First-principles data

We ran r²SCAN+rVV10+SOC on a sheet of MoReS4 (space group Cm) (1 layer) and found that its electron affinity is 4.55 eV.

When Cs3GaF6 (11-20) (space group R-3) (6.7 Å thin film) is calculated with DFT-PBEsol, the electron affinity is 1.43 eV.